DFT results

Crystal & Space group & Theory & Remark & E_form [eV/atom] \\
\hline
PbSi2CGe2 & P3m1 & PET-OMat-S (machine-learned potential) & - & 0.54 \\
HfSi6Ta2 & C222 & r2SCAN+rVV10 & doubtful: it includes the strain energy of another functional's geometry & -0.49 \\